Computed values

* CaCrBr₆ (R3̄): r2SCAN+SOC DOS within ~0.2 eV of E_F 0.650 states/eV per atom, largest on-site spin moment 2.921 Bohr magnetons, max. abs. orbital moment on a single atom 0.013 Bohr magnetons
* In₄PAsSb₂ (C2): PET-OMat-S (machine-learned potential) bulk modulus B_0 44 GPa
* alpha-tellurium dioxide (P4₁2₁2), [001] axis strained uniaxially by +1%: PBEsol strain energy 0.445 meV/atom, stress along the uniaxial loading direction (positive for tension) 1.111 GPa
* Ta4CoAl3 (Cm): HISS net spin moment 0.3 μ_B/atom